Mg2Zn3O5 (Cm), under biaxial strain of -1% in the (001) plane / GGA-PBE / calculated smallest direct gap 1.516 eV [lab value: Zn0.6Mg0.4O (alloy, wurtzite, P63mc): optical gap 4.35 eV (film, 298 K, direct-gap plot, excitonic edge, barrier layer, optical transmittance)]